DFT results

Task: estimate the DFT-r2SCAN result for an O atom (bonded to 4 In; 3.25 Å from the defect) at an O vacancy (charge 0; the missing O was bonded to 2 In and 2 Zn; nearest metals In at 1.6 Å, In at 1.9 Å, Zn at 2.4 Å, Zn at 3.1 Å and Ga at 3.6 Å) in low-density a-InGaZnO$_{4}$ (ρ = 5.53 g/cm³) (remark: such values missed their lab check; a learned potential made the glass).
Answer: ¹⁷O quadrupolar coupling constant C_Q -1.10 MHz and electric field gradient asymmetry parameter 0.87

Q: What does HSE06 on r2SCAN geometries give for an O atom (bonded to 1 In, 1 Ga and 2 Zn; 2.22 Å from the defect) at interstitial H (charge -1; as H on metal; nearest metals Zn at 1.8 Å, In at 1.8 Å, Ga at 2.3 Å, Zn at 2.6 Å and In at 3.5 Å) in amorphous oxide with a metal composition of In:Ga:Zn = 3:1:2 (remark: such values missed their lab check; a learned potential made the glass; usually not the lowest form at this charge)?
A: The ¹⁷O quadrupolar coupling constant C_Q is -2.96 MHz.

Task: estimate the r2SCAN with semicore states result for an O atom (bonded to 2 Ga and 1 Zn at 1.83 to 1.94 Å) in amorphous oxide with a metal composition of In:Ga:Zn = 2:2:1 (quenched sample no. 8, free of defects) (remark: such values missed their lab check; a learned potential made the glass).
Answer: ¹⁷O quadrupolar coupling constant C_Q 5.85 MHz

Task: estimate the HSE06 on r2SCAN geometries result for an O atom (bonded to 3 Ga at 1.85 to 2.01 Å) (the lower in coupling of 2 such) in amorphous Ga2O3 (defect-free, quenched sample 4) (remark: such values missed their lab check; a learned potential made the glass).
Answer: ¹⁷O quadrupolar coupling constant C_Q -3.03 MHz

Q: What does LAK on r2SCAN geometries give for an O atom (bonded to 1 In, 1 Ga and 1 Zn; 3.44 Å from the defect) at interstitial H (charge -1; as H on metal; nearest metals Ga at 1.6 Å, In at 2.4 Å, Zn at 2.9 Å, Ga at 2.9 Å and Ga at 3.0 Å) in amorphous In-Ga-Zn oxide (In:Ga:Zn = 1:3:6) (remark: such values missed their lab check; a learned potential made the glass; usually not the lowest form at this charge)?
A: The ¹⁷O quadrupolar coupling constant C_Q is 5.44 MHz.

Q: What does DFT-r2SCAN give for an O atom (bonded to 2 Ga and 1 Zn at 1.82 to 2.02 Å) in amorphous oxide with a metal composition of In:Ga:Zn = 1:3:2 (quenched sample no. 5, free of defects) (remark: such values missed their lab check; a learned potential made the glass)?
A: The ¹⁷O quadrupolar coupling constant C_Q is 4.02 MHz and the electric field gradient asymmetry parameter is 0.40.

Task: estimate the LAK on r2SCAN geometries result for an O atom (bonded to 4 Zn; 2.78 Å from the defect) at interstitial H (charge -1; as H on metal; nearest metals Zn at 1.6 Å, Zn at 1.7 Å, Zn at 2.4 Å, Zn at 2.6 Å and Zn at 3.1 Å) in a-In-Zn-O (cation ratio In:Zn = 1:5) (remark: such values missed their lab check; a learned potential made the glass; usually not the lowest form at this charge).
Answer: ¹⁷O quadrupolar coupling constant C_Q 1.00 MHz

Task: estimate the HSE06 on r2SCAN geometries result for an O atom (bonded to 4 In at 2.09 to 2.22 Å) in amorphous oxide with a metal composition of In:Ga:Zn = 4:2:3 (quenched sample no. 5, free of defects) (remark: such values missed their lab check; a learned potential made the glass).
Answer: ¹⁷O quadrupolar coupling constant C_Q 2.63 MHz

Task: estimate the HSE06 on r2SCAN geometries result for an O atom (bonded to 2 In and 1 Ga at 1.84 to 2.12 Å) in amorphous In-Ga-Zn oxide (In:Ga:Zn = 2:1:1) (defect-free, quenched sample 3) (remark: such values missed their lab check; a learned potential made the glass).
Answer: ¹⁷O quadrupolar coupling constant C_Q 5.04 MHz

Q: What does HSE06 on r2SCAN geometries give for an O atom (bonded to 1 Ga and 2 Zn at 1.82 to 1.92 Å) in amorphous oxide with a metal composition of In:Ga:Zn = 1:1:4 (quenched sample no. 4, free of defects) (remark: such values missed their lab check; a learned potential made the glass)?
A: The ¹⁷O quadrupolar coupling constant C_Q is 5.45 MHz.

Q: What does LAK on r2SCAN geometries give for an O atom (bonded to 2 In and 2 Zn; 3.44 Å from the defect) at interstitial H (charge +1; as a hydroxyl; nearest metals Zn at 2.5 Å, Zn at 2.6 Å, Zn at 2.6 Å, Zn at 2.9 Å and Zn at 3.0 Å) in amorphous oxide with a metal composition of In:Ga:Zn = 1:1:2 (remark: such values missed their lab check; a learned potential made the glass; includes a lasting rearrangement of the glass)?
A: The ¹⁷O quadrupolar coupling constant C_Q is -2.67 MHz.

Task: estimate the DFT-r2SCAN result for an O atom (bonded to 3 In and 1 Zn; 2.90 Å from the defect) at interstitial H (charge +1; as a hydroxyl; nearest metals In at 2.5 Å, In at 2.6 Å, Zn at 2.8 Å, In at 3.1 Å and Ga at 3.3 Å) in amorphous In-Ga-Zn oxide (In:Ga:Zn = 10:1:1) (remark: such values missed their lab check; a learned potential made the glass).
Answer: ¹⁷O quadrupolar coupling constant C_Q 2.43 MHz and electric field gradient asymmetry parameter 0.81

Task: estimate the HSE06 on r2SCAN geometries result for an O atom (bonded to 4 Zn; 3.49 Å from the defect) at an O vacancy (charge 0; the missing O was bonded to 2 In and 2 Zn; nearest metals Zn at 2.1 Å, In at 2.3 Å, Zn at 2.3 Å, In at 2.5 Å and Zn at 2.9 Å) in amorphous In-Ga-Zn oxide (In:Ga:Zn = 5:1:6) (remark: such values missed their lab check; a learned potential made the glass; it may ionize in a larger cell).
Answer: ¹⁷O quadrupolar coupling constant C_Q -3.51 MHz

Task: estimate the HSE06 on r2SCAN geometries result for an O atom (bonded to 1 In, 1 Ga and 1 Zn; 3.04 Å from the defect) at an O vacancy (charge +2; the missing O was bonded to 1 Ga and 3 Zn; nearest metals Zn at 2.2 Å, Zn at 2.4 Å, Ga at 2.7 Å, Zn at 2.9 Å and In at 3.5 Å) in amorphous In-Ga-Zn oxide (In:Ga:Zn = 1:2:1) (remark: such values missed their lab check; a learned potential made the glass).
Answer: ¹⁷O quadrupolar coupling constant C_Q 4.87 MHz